DFT results

monoclinic zirconia [P21/c], substitutional Cl impurity at the O site paired with a substitutional N impurity at the O site, charge -1, spin 1/2, on the O site with 4 Zr at a mean 2.21 Å and the O site with 3 Zr at a mean 2.09 Å, about C1 symmetry, nucleus: Zr with 7 O at 2.06 to 2.28 Å, 3.11 Å from the atom with the most spin by HSE06 (remark: hardly checked against measurements for such a metal; much of the isotropic part may be the PAW potential's error; the isotropic part is numerically unsure by about 3 MHz; the orbital term is left out, and may be large; the isotropic part lacks core polarization) → isotropic component of the ⁹¹Zr hyperfine tensor 32.1 MHz
HfZrO4 (HZO) [Pc], substitutional Sc impurity at the Hf site paired with a substitutional Y impurity at the Zr site, polar orthorhombic phase, Hf and Zr in alternate (001) planes, charge -1, spin 1/2, about C1 symmetry, nucleus: Zr with 7 O at 1.99 to 2.27 Å, 3.13 Å from the atom with the most spin by HSE06 (remark: this charge is never the stable one; the isotropic part is numerically unsure by about 3 MHz; the isotropic part lacks core polarization) → isotropic component of the ⁹¹Zr hyperfine tensor 2.34 MHz